{"formula": "monoclinic HfO2", "sg": "P2_1/c", "case": "H_i-V_O pair, O site type: 3 × Hf at mean 2.08 Å, spin polarization 0 μB at q = +1 and 1 μB at q = 0", "xc": "DD-r2SCAN", "remark": "one charge is never the lowest (negative U); the host also self-traps holes; such values missed their lab check", "vertical emission energy if radiative (hole capture at charge 0) [eV]": 4.77}